Formula  Symmetry  System  Method  Remark  Result
hydroxylated α-Al2O3(0001), with 15.3 bridging OH per nm²  -  O atom (in CH3AlClO3; bonded to 2 O; accepting an H bond from O) of the adsorbed product of the step O-AlMeCl* + O3 → O-AlCl(OOOMe)* (earlier: AlMe2Cl monomer binds at O-H and loses Me as CH4), coverage 0.73 per nm²  PBEsol ΔSCF on r2SCAN+rVV10 geometries  its lab check passed, but had no case like this; the product may have lower forms; less sure, as electrons probably drifted into a level that the hole pulls down  core-level O 1s binding energy (from the vacuum level of the adsorbate-free surface, calibrated to one measured line) 538.76 eV; core-level O 1s binding-energy shift (relative to the substrate's own line) 4.42 eV
oxygen vacancy near the interface of a HfO₂/SiO₂ bilayer on (001)-oriented Si₀.₇₅Ge₀.₂₅ strained to the lattice parameter of Si  -  2.5 Å into the amorphous SiO2 from interface 1, the upper (001) face of Si0.75Ge0.25 against SiO2, at a site bonded to 2 Si  DFT-r2SCAN  one site in one model; one charge is only metastable; the same calculation in HSE06 missed its lab check  transition level above valence band of Si0.75Ge0.25 (+2/+1) -0.48 eV; transition level above valence band of Si0.75Ge0.25 (+2/0) -1.48 eV; transition level above valence band of Si0.75Ge0.25 (+1/0) -2.49 eV
one Pb adatom on free-standing graphene with an alternating N,O rim-substituted divacancy (4 substituted sites)  -  -  rev-vdW-DF2 on r2SCAN+rVV10 geometries  the same calculation in r2SCAN+rVV10 missed its lab check  binding energy (at its deepest site, against the free atom, positive if bound) 2.22 eV; energy relative to the free atom (at the transition state for passing through) 0.36 eV; energy relative to an adatom on the pristine sheet (at its deepest site) -1.75 eV; energy relative to an adatom on the pristine sheet (at the transition state for passing through) 0.83 eV
the gas-phase ligand exchange IrH(CO)4 + Zn(C2H5)2 → Ir(C2H5)(CO)4 + ZnH(C2H5)  -  -  ωB97M-V//ωB97X-D3(BJ)  not checked against measurements  reaction enthalpy at 298 K 43.3 kJ/mol; Gibbs energy of reaction at 100 °C and 1 bar 47.4 kJ/mol; Gibbs energy of reaction at 200 °C and 1 bar 48.1 kJ/mol; Gibbs energy of reaction at 300 °C and 1 bar 48.6 kJ/mol; Gibbs energy of reaction at 400 °C and 1 bar 49.1 kJ/mol
fluorinated (-111) facet of m-HfO₂ carrying 18.3 F per square nanometre  -  top Hf atom (originally bonded to 6 F; already out on the surface, 6.3 Å from its lattice site) carrying 1 PEt3, in a rebuilt form of the surface, 1.31 nm² cell  r2SCAN+rVV10  the surface has many rebuilt forms, and lower ones may exist; the surface is metastable, as it has a lower form  Bader charge of the Hf atom 2.77 e; total Bader charge of the ligands 0.26 e; outward displacement of the Hf atom -0.12 Å; length of the Hf atom's shortest bond to the surface 2.07 Å; number of the Hf atom's remaining bonds to the surface 3
amorphous Ga-Zn oxide (Ga:Zn = 2:1)  -  Ga atom (bonded to 4 O; 3.96 Å from the defect) at an O vacancy holding one H (charge +1; as H on metal; the missing O was bonded to 2 Ga and 1 Zn; nearest metals Ga at 2.1 Å, Zn at 2.4 Å, Ga at 2.5 Å, Ga at 2.6 Å and Zn at 3.2 Å)  LAK on r2SCAN geometries  such values missed their lab check; a learned potential made the glass  quadrupole coupling C_Q of ⁷¹Ga 9.3 MHz
an O vacancy in a stack of monoclinic ZrO2(010) between TiN(001) electrodes  -  9.9 Å from the electrode's outer plane at interface 2, in the monoclinic ZrO2, at a site bonded to 3 Zr, 9.2×10¹³ per cm²  LAK  one site in one model; not checked against measurements  scavenging energy to move this site's O into the electrode (negative if favourable) (on an inner site of the electrode's N in its middle plane, which is pushed towards the interface or into it) 8.01 eV
cubic Sc₂O₃  Ia-3  vacant Sc site adjacent to a N-on-O substitution, charge +4, C1 symmetry, local vibrational mode: the highest of 5 found about its light atoms  DFT-r2SCAN  its lab check passed, but had no case like this  isotope shift of the harmonic wavenumber (¹⁵N in place of ¹⁴N at the defect's N) -35.6 cm-1; isotope shift of the harmonic wavenumber (¹⁸O in place of ¹⁶O at an O 1.23 Å from the defect's N) -15.6 cm-1
MgO  Fm-3m  B on Mg's site next to Ti on Mg's site, charge +1, spin 1, about C1 symmetry, nucleus: B with 3 O at 1.39 to 1.40 Å and 3 Mg at 2.40 to 2.46 Å, part of the defect, 3.13 Å from the atom with the most spin  r2SCAN on HSE06 geometries  -  quadrupole coupling eQVzz/h of ¹¹B 3.42 MHz; net spin on the atom (in its Voronoi cell) 0.018 electrons
the reactant complex of the gas-phase protolysis B(CH3)3 + N2H4 → B(CH3)2(NHNH2) + CH4  -  singlet  PW6B95-D3(BJ)//ωB97X-D3(BJ)  not checked against measurements  enthalpy at 298 K relative to the separated reactants -69.5 kJ/mol
thermal ALD cycle Ti(CH₃)Cl₃ → purge → N₂H₄ → purge for TiN on the N/Ti-terminated (100) surface of TiN  -  doses: 10 Pa for 2 s then 100 Pa for 10 s, with 5 s purges  a mean-field microkinetic model on RPBE//rev-vdW-DF2 (worse than guessing on published processes)  this model missed its lab check; the model lacks some of a nitride's states, so a lack of growth may be false; growth from the precursor alone may be false; the model has no sink for the precursor's carbon, so any that stays limits growth; no growth of TiN; that may be false, as this functional puts deposition too far uphill  net N growth per cycle (400 °C) 0.14 atoms/nm²; net Ti growth per cycle (400 °C) 0.14 atoms/nm²
F_O in amorphous In-Ga-Zn-O (In:Ga:Zn = 2:1:2)  -  at an O site originally bonded to Ga at 1.82 Å, In at 2.17 Å, In at 2.27 Å, In at 2.31 Å  HISS  a learned potential made the glass; not checked against measurements; one site in one model  Fermi level, counted upwards from the conduction band minimum, at which the ion takes two electrons and parts into a neutral O vacancy and a distant ion (charge +1) 0.71 eV
WSi₂  I4/mmm  freestanding [110]-oriented nanowire, 2 nm in diameter,, 106 atoms per repeat, as W36Si70, 300 K, current along the wire, by projection on atomic spheres  DFT-r2SCAN  -  share of the ballistic conductance (on the undercoordinated atoms) 67.0 %
beta-Si₃N₄  P6₃/m  Ga-on-Si substitution, neutral, 1 unpaired electron, 1e20 defects/cm³, averaged over directions  HSE06 (partly with r2SCAN force constants) + T-matrix and Boltzmann transport  the same calculation in r2SCAN missed its lab check; leaves out scattering by the defect's spin or reorientation; may not be converged in the phonon mesh; this method makes the pure crystal's conductivity far too high  added thermal resistivity at 300 K 7.5 m K/kW
Te-doped InAlP₂ (P4̅m2), 6.25% Te_P, 1.4×10²¹ cm⁻³  -  ordered alloy, periodic array of neutral dopants, at the undoped r2SCAN lattice, no spin-orbit coupling  LAK on r2SCAN geometries  not checked against measurements  band velocity relative to the undoped band's (corrected for the array's band folding, at the Fermi surface) 1.03; spectral weight kept by the unfolded band (at the Fermi surface) 93 %; share of the band on Te (at the Fermi surface) 3.6 %; share of the band on the replaced atom before doping (at the Fermi surface) 2.2 %
surface reaction CH₃C(C)C(C)CH₂_ads → CH₂C(C)C(C)CH₂_ads + H_ads on RuAl(110), Al/Ru termination  -  -  harmonic transition-state theory on optB88-vdW//rev-vdW-DF2  the same calculation in rev-vdW-DF2 missed its lab check on barriers  log10 of the forward rate constant in s⁻¹ (200 °C) 5.7; log10 of the forward rate constant in s⁻¹ (300 °C) 6.9; log10 of the forward rate constant in s⁻¹ (400 °C) 7.7; log10 of the backward rate constant in s⁻¹ (300 °C, per site at unit coverages) 5.6